Computed values

* PtPd2Te6 (platinum palladium telluride) (#164), C_i^0, calculated in a cell of 36 atoms: r²SCAN largest shift of a host atom 1.186 Å
* SrMoF6 (strontium molybdenum fluoride) (#149), Li_i^0, calculated in a cell of 24 atoms: r²SCAN largest shift of a host atom 0.232 Å
* CaMnF6 (P312), neutral Ar interstitial, 24-atom cell: r²SCAN largest shift of a host atom 0.829 Å
* V2IrC (P63/mmc), neutral O interstitial, 32-atom cell: r²SCAN largest shift of a host atom 0.229 Å
* In4AlN2As3 (P1), neutral O interstitial, 30-atom cell: r²SCAN largest shift of a host atom 2.553 Å
* Sr-Rh-Zn compound Sr2Rh5Zn5 (#47), Ar_i^0, calculated in a cell of 24 atoms: r²SCAN largest shift of a host atom 0.562 Å
* ZrSn3SSe7 (P1), neutral Sn interstitial, 24-atom cell: r2SCAN+D3(BJ) largest shift of a host atom 0.463 Å
* Ba3Ti2InO9 (barium titanium indium oxide) (#164), Ti_i^0, calculated in a cell of 30 atoms: r²SCAN largest shift of a host atom 0.935 Å
* BaTl2Cr2O8 (R-3m), neutral Ba interstitial, 26-atom cell: r²SCAN largest shift of a host atom 0.724 Å
* tetragonal PdO (P42/mmc), neutral F interstitial, 32-atom cell: r²SCAN largest shift of a host atom 0.412 Å
* SrNi2TeO6 (#146), V_Te^0, calculated in a cell of 40 atoms: r²SCAN largest shift of a host atom 2.779 Å
* ordered Hf2.5Ti2.5Ge3 (#38), O_i^0, calculated in a cell of 32 atoms: r²SCAN largest shift of a host atom 0.079 Å
* Ge2Si5C (#38), O_i^0, calculated in a cell of 32 atoms: r²SCAN largest shift of a host atom 0.415 Å
* InB4PSb4 (#82), In_i^0, calculated in a cell of 30 atoms: r²SCAN largest shift of a host atom 1.069 Å
* K-Ga compound KGa (#62), He_i^0, calculated in a cell of 32 atoms: r²SCAN largest shift of a host atom 0.169 Å
* In2PbBr6 (indium lead bromide) (#146), Cu_i^0, calculated in a cell of 36 atoms: r²SCAN largest shift of a host atom 0.450 Å
* CaLa4Te5 (calcium lanthanum telluride) (#87), Te_i^0, calculated in a cell of 30 atoms: r²SCAN largest shift of a host atom 0.720 Å
* Ga2B4As3Sb3 (#156), V_As^0 (next to 1 B), calculated in a cell of 36 atoms: r²SCAN largest shift of a host atom 0.417 Å
* MgNi2IrO6 (magnesium nickel iridium oxide) (#146), Ar_i^0, calculated in a cell of 40 atoms: r²SCAN (remark: doubtful) largest shift of a host atom 0.491 Å
* CdHg3SeTe3 (#38), Se_i^0, calculated in a cell of 32 atoms: r²SCAN largest shift of a host atom 1.027 Å
* KNbO3 (Amm2), neutral C interstitial, 30-atom cell: HSE06 largest shift of a host atom 0.771 Å
* ordered WS1.5Se0.5 (#44), O_i^0, calculated in a cell of 24 atoms: r2SCAN+D3(BJ) largest shift of a host atom 0.274 Å
* Ca2Ir3O8 (calcium iridium oxide) (#166), Ca_i^0, calculated in a cell of 26 atoms: r²SCAN largest shift of a host atom 0.393 Å
* Sc2Ir5P2 (P4/mmm), neutral Ir interstitial, 36-atom cell: r²SCAN largest shift of a host atom 0.434 Å
* BaAgI3 (C2/m), neutral I vacancy (next to 2 Ag), 30-atom cell: PBEsol largest shift of a host atom 1.628 Å
* CsCl-type NpAs, C_i^0, calculated in a cell of 32 atoms: PBEsol largest shift of a host atom 0.272 Å
* Ga4Al2P3As3 (Pm), neutral P interstitial, 24-atom cell: r²SCAN largest shift of a host atom 1.105 Å
* Ra2CuPoO6 (Fm-3m), neutral O vacancy, 40-atom cell: r²SCAN largest shift of a host atom 0.231 Å
* AgCd3PS6 (Cc), neutral Cd interstitial, 44-atom cell: r²SCAN largest shift of a host atom 3.430 Å
* HfRh3Ge2 (hafnium rhodium germanide) (#194), Rh_i^0, calculated in a cell of 36 atoms: r²SCAN largest shift of a host atom 0.409 Å
* V6MnIn (Pm-3), neutral V vacancy, 32-atom cell: r²SCAN largest shift of a host atom 0.478 Å
* BN (F-43m), neutral N interstitial, 54-atom cell: r²SCAN largest shift of a host atom 0.619 Å